the aqueous oxidation of the Si-P bond of Si(OH)3-PH2 (a cluster model of phosphorus-doped silicon) by peracetic acid, 3 further explicit waters, etchant at 1 mol/L, multistep oxidation / ωB97M-V/C-PCM//B3LYP-D4 (remark: this method missed its lab check; in ωB97M-V/SMD it lies below a neighboring minimum, so is no barrier from that side) / TS3 free energy relative to infinitely separated reactants (Si–P scission with 4 H transfers, T = 25 °C) -295.1 kJ mol⁻¹
the aqueous cleavage of the Si-H bond of Si(SiH3)2(OH)-H (a cluster model of silicon) by water (helped by NH3), 3 further explicit waters, etchant at 1 mol/L, associative path / r²SCAN-D4/SMD//B3LYP-D4 (remark: this method missed its lab check; in ωB97M-V/SMD it lies below a neighboring minimum, so is no barrier from that side) / Gibbs energy ΔG of transition state 3 (hydrogen transfer step) with respect to infinitely separated reactants at 25 °C 40.3 kJ mol⁻¹
cleavage of the Si–H bond in Si(SiH3)2(OH)-H (Si cluster model) by aqueous OH⁻, plus 3 explicit H2O, etchant conc. 1 M, proceeding associatively / r²SCAN-D4/SMD//B3LYP-D4 (remark: this method missed its lab check; in ωB97M-V/SMD it lies below a neighboring minimum, so is no barrier from that side) / Gibbs energy ΔG of transition state 3 (hydrogen transfer step) with respect to infinitely separated reactants at 25 °C 9.7 kJ mol⁻¹
OH⁻ attack on Si(OSiH3)3–H (molecular model of native silicon oxide) in water with rupture of the Si–H bond, plus 3 explicit H2O, etchant conc. 1 M, proceeding associatively / r²SCAN-D4/SMD//B3LYP-D4 (remark: this method missed its lab check; in ωB97M-V/SMD it lies below a neighboring minimum, so is no barrier from that side) / Gibbs energy ΔG of transition state 3 (hydrogen transfer step) with respect to infinitely separated reactants at 25 °C 0.9 kJ mol⁻¹
Al–As bond cleavage in AlCl2(H2O)-AsH2 (a cluster model of AlAs) by HCl in aqueous solution, 3 additional explicit water molecules, 1 M preassociated etchant, incoming ligand binds to the metal first / ωB97M-V/C-PCM//B3LYP-D4 (remark: this method missed its lab check; the vibrations don't confirm a saddle; includes the metal's uptake of water; the metal may hold too few waters) / free energy of the third transition state (Al-As bond breaking) with respect to the isolated reactants at 25 °C -75.3 kJ mol⁻¹
rupture of the Si–N linkage of Si(NH2)(OH)2–NHSiH3 (a molecular model of silicon nitride) by HF and H3O⁺ acting together in water, 3 additional explicit water molecules, 1 M preassociated etchant, associative pathway / LC-ωPBE-D3(BJ)/SMD//B3LYP-D4 (remark: this method missed its lab check; no saddle was found, so a constrained structure stands in for it) / free energy of the third transition state (Si-N bond breaking) with respect to the isolated reactants at 25 °C -43.9 kJ mol⁻¹
Si–N bond-breaking reaction between H2F3⁻ and a cluster mimicking silicon nitride (Si(NH2)2(OH)-N(SiH3)2) under aqueous conditions, plus 3 explicit H2O, etchant conc. 1 M, proceeding associatively / r²SCAN-D4/SMD//B3LYP-D4 (remark: this method missed its lab check; the vibrations don't confirm a saddle) / Gibbs free energy of TS3 (Si-F bond formation) relative to the separated reactants at 25 °C -34.4 kJ mol⁻¹
the aqueous cleavage of the Si-N bond of Si(NHSiH3)2(NH2)-NHSiH3 (a cluster model of silicon nitride) by OH⁻ with N(CH3)4⁺, 3 further explicit waters, etchant at 1 mol/L, its parts already together, associative path / ωB97M-V/SMD//B3LYP-D4 (remark: this method missed its lab check; in ωB97M-V/SMD it lies below a neighboring minimum, so is no barrier from that side) / free energy of the third transition state (Si-N bond breaking) with respect to the isolated reactants at 25 °C 38.1 kJ mol⁻¹
reaction of Si(NHSiH3)2(OH)-NHSiH3 (cluster model of silicon nitride) with HO2⁻ in water that cleaves the Si-N bond of the cluster while leaving the O-O bond of HO2⁻ intact, plus 3 explicit H2O, etchant conc. 1 M, proceeding associatively / r²SCAN-D4/SMD//B3LYP-D4 (remark: this method missed its lab check; in ωB97M-V/SMD it lies below a neighboring minimum, so is no barrier from that side) / free energy of the third transition state (Si-N bond breaking) with respect to the isolated reactants at 25 °C 22.6 kJ mol⁻¹
water attack on the SiN_x model cluster SiF3-NHSiH3 in the aqueous phase with rupture of the Si–N bond, associative reaction in pure water with 6 more waters included explicitly / PBE0-D3(BJ)/SMD//B3LYP-D4 (remark: this method missed its lab check; no saddle was found, so a constrained structure stands in for it) / free energy of the third transition state (Si-N bond breaking) with respect to the isolated reactants at 25 °C -7.0 kJ mol⁻¹
HF2⁻-induced splitting of Al(OH)F(H2O)-NHAl(OH)2(H2O) (AlN model cluster) at its Al–N bond under aqueous conditions, with 3 extra explicit water molecules and 1 M etchant, route where the new group first attaches to the metal / LC-ωPBE-D3(BJ)/SMD//B3LYP-D4 (remark: this method missed its lab check; no saddle was found, so a constrained structure stands in for it; includes the metal's uptake of water; the metal may hold too few waters; forms with a further bridge, which can be much lower, were left out) / free energy of the third transition state (Al-N bond breaking) with respect to the isolated reactants at 25 °C -14.0 kJ mol⁻¹
the aqueous cleavage of the Si-O bond of Si(OSiH3)2F-OSiH3 (a cluster model of SiO2) by water (helped by F⁻), 3 further explicit waters, etchant at 1 mol/L, associative path / ωB97M-V/SMD//B3LYP-D4 (remark: this method missed its lab check; in ωB97M-V/SMD it lies below a neighboring minimum, so is no barrier from that side) / relative free energy of TS3 (2 H transfers, 25 °C, isolated reactants = 0) 48.8 kJ mol⁻¹
Ga–P bond cleavage in Ga(OH)2(H2O)-PH2 (a cluster model of GaP) by H3PO4 in aqueous solution, 1 further explicit water, [etchant] = 1 M, path with the metal binding the incoming group first / ωB97M-V/SMD//B3LYP-D4 (remark: this method missed its lab check; in ωB97M-V/SMD it lies below a neighboring minimum, so is no barrier from that side; includes the metal's uptake of water; the metal may hold too few waters) / free energy of the third transition state (Ga-P bond breaking) with respect to the isolated reactants at 25 °C -30.0 kJ mol⁻¹
Si–O scission in SiO2 by F⁻(aq) with NH4⁺(aq) (cluster model: Si(OSiH3)2(OH)-OH), 3 additional explicit water molecules, 1 M preassociated etchant, associative pathway / ωB97M-V/C-PCM//B3LYP-D4 (remark: this method missed its lab check) / TS3 free energy vs. free reactants (H transfer with Si-O bond rupture, 25 °C) 51.3 kJ mol⁻¹ / Gibbs free energy of the product complex relative to the separated reactants at 25 °C 20.4 kJ mol⁻¹
Si–N bond-breaking reaction between OH⁻ and a cluster mimicking silicon nitride (SiF3-NHSiH3) under aqueous conditions, plus 2 explicit H2O, etchant conc. 1 M, proceeding associatively / PBE0-D3(BJ)/SMD//B3LYP-D4 (remark: this method missed its lab check; in ωB97M-V/SMD it lies below a neighboring minimum, so is no barrier from that side) / TS3 free energy vs. free reactants (H transfer with Si-N bond rupture, 25 °C) -29.6 kJ mol⁻¹
germanium–germanium bond cleavage of Ge(OH)3–GeH3 by acid hydrolysis with H3O⁺ in water, modelling germanium, plus 3 explicit H2O, etchant conc. 1 M, proceeding associatively / PBE0-D3(BJ)/SMD//B3LYP-D4 (remark: this method missed its lab check; in ωB97M-V/SMD it lies below a neighboring minimum, so is no barrier from that side; probably too high, as the hydronium must stay beside the bond) / relative free energy of TS3 (2 H transfers, 25 °C, isolated reactants = 0) 177.4 kJ mol⁻¹
the aqueous cleavage of the Ge-Si bond of GeH2F-SiH3 (a cluster model of SiGe) by HF2⁻, 3 further explicit waters, etchant at 1 mol/L, associative path / ωB97M-V/SMD//B3LYP-D4 (remark: this method missed its lab check; in ωB97M-V/SMD it lies below a neighboring minimum, so is no barrier from that side) / G_rel of TS3 (forming Ge···F bond, 2 H transfers, zero at separated reactants, 25 °C) 145.4 kJ mol⁻¹
cleavage of the Si-N bond in Si(NHSiH3)(NH2)2-NH2 (Si3N4 cluster model) by aqueous HF in the presence of H3PO4, 3 additional explicit water molecules, 1 M preassociated etchant, associative pathway / ωB97M-V/SMD//B3LYP-D4 (remark: this method missed its lab check; in ωB97M-V/SMD it lies below a neighboring minimum, so is no barrier from that side) / Gibbs energy ΔG of transition state 3 (hydrogen transfer step) with respect to infinitely separated reactants at 25 °C -82.0 kJ mol⁻¹
Ga–As bond cleavage in Ga(OH)2(H2O)-AsH2 (a cluster model of GaAs) by H3PO4 in aqueous solution, with 4 extra explicit water molecules and 1 M etchant, route where the new group first attaches to the metal / ωB97M-V/C-PCM//B3LYP-D4 (remark: this method missed its lab check; includes the metal's uptake of water; the metal may hold too few waters) / free energy of the third transition state (Ga-As bond breaking) with respect to the isolated reactants at 25 °C -3.6 kJ mol⁻¹
Si-O bond of Si(OH)2-O in the Si(OH)2O(SiH2O)4 ring broken by aqueous H3PO4 plus H3O⁺, as a cluster model of SiO2, 3 additional explicit water molecules, 1 M preassociated etchant, associative pathway / r²SCAN-D4/SMD//B3LYP-D4 (remark: this method missed its lab check; in ωB97M-V/SMD it lies below a neighboring minimum, so is no barrier from that side; the vibrations don't confirm a saddle) / free energy of the third transition state (Si-O bond breaking) with respect to the isolated reactants at 25 °C 62.9 kJ mol⁻¹
aqueous cleavage of the Si-Si bond of SiH(OSiH3)2-SiH3 (a cluster model of silicon's native oxide) by water (helped by NH3), plus 3 explicit H2O, etchant conc. 1 M, proceeding associatively / PBE0-D3(BJ)/SMD//B3LYP-D4 (remark: this method missed its lab check; in ωB97M-V/SMD it lies below a neighboring minimum, so is no barrier from that side) / Gibbs energy ΔG of transition state 3 (hydrogen transfer step) with respect to infinitely separated reactants at 25 °C 13.9 kJ mol⁻¹
aqueous scission of the silicon–germanium bond in Si(GeH3)2(OH)-GeH3 (a molecular model for SiGe) by HF in the presence of H3O⁺, 3 additional explicit water molecules, 1 M preassociated etchant, associative pathway / r²SCAN-D4/SMD//B3LYP-D4 (remark: this method missed its lab check; in ωB97M-V/SMD it lies below a neighboring minimum, so is no barrier from that side) / relative free energy of TS3 (2 H transfers, 25 °C, isolated reactants = 0) 74.1 kJ mol⁻¹
the aqueous cleavage of the Si-Ge bond of Si(OH)3-GeH3 (a cluster model of SiGe) by HF with H3O⁺, 3 further explicit waters, etchant at 1 mol/L, its parts already together, associative path / ωB97M-V/SMD//B3LYP-D4 (remark: this method missed its lab check; in ωB97M-V/SMD it lies below a neighboring minimum, so is no barrier from that side) / relative free energy of TS3 (2 H transfers, 25 °C, isolated reactants = 0) 60.6 kJ mol⁻¹